First-principles data

- Sc2BC2 in I4/mmm, #139: a learned potential, quasi-harmonic to first order, on a structure that the potential relaxed and DFT didn't thermal expansion along c at 300 K by a learned potential 3.6 10⁻⁶/K